Computed values

Formula  Symmetry  System  Method  Remark  Orbital MR (B ⊥ I, Bλ = 100 T nm, three-axis average) [%]  Orbital MR (B ⊥ I, Bλ = 1000 T nm, three-axis average) [%]  Ordinary (orbital) longitudinal magnetoresistance averaged over three axes at a field–mean-free-path product of 100 T nm [%]  Ordinary (orbital) longitudinal magnetoresistance averaged over three axes at a field–mean-free-path product of 1000 T nm [%]
Ta5GeB2  I4/mcm  r2SCAN structure  HSE06 + Boltzmann transport with a constant mean free path  not checked against measurements  2.1  58  0.67  9.9
YPt2Sn  P63/mmc  r2SCAN structure  r2SCAN + Boltzmann transport with a constant mean free path  not checked against measurements  1.3  34  0.93  25